Computed values

r2SCAN ΔSCF on r2SCAN+rVV10 geometries predicts that an F atom (bonded to 3 Mo of the surface; one of 2 alike) of reacted MoF6 (split into F4Mo (on Mo and O) and 2 × F (on Mo)) on Mo(110)-(2×1)-O (θ = 1/2, 3-fold hollow sites) (coverage 0.89 per nm²) (remark: not checked against measurements; other products may be lower) has a chemical shift of the fluorine 1s binding energy relative to fluorine bonded to molybdenum in MoF$_{6}$ vapour, corrected by adding the work function of the adsorbate-free surface of -3.48 eV, an initial-state part of BE(F 1s) + Φ(adsorbate-free surface) − BE(1s of Mo-bonded F in MoF$_{6}$ gas) of -0.63 eV and a F 1s BE shift due to final-state effects, referenced to F bound to Mo in MoF$_{6}$ vapor (WF of the adsorbate-free surface added to the BE) of -2.85 eV.

RPBE ΔSCF on r2SCAN+rVV10 geometries predicts that an F atom (bonded to W, and to Ru of the surface) of intact adsorbed WF6 on clean (110) surface of RuAl (coverage 1.00 per nm²) (remark: not checked against measurements; partly dissociated, with a bond stretched by over 18%; at best metastable, as a reacted form is lower) has a chemical shift of the fluorine 1s binding energy relative to fluorine bonded to tungsten in WF$_{6}$ vapour, corrected by adding the work function of the adsorbate-free surface of -4.02 eV.